Calculated properties

HSE06-D3(BJ)//r2SCAN+rVV10 run on otherwise pristine Si(001)(2×1), reaction F* + H* → HF(g) (recombinative desorption) at neighbouring atoms of two dimers in one row (Si-F and Ge-H), slab area 2.36 nm² per cell (remark: its k-points omit Γ, so the gap may be too wide; the reference surface relaxed to a lower form) finished: lowest unoccupied level of the slab (after the step, with any gaseous product gone, relative to vacuum) = -4.53 eV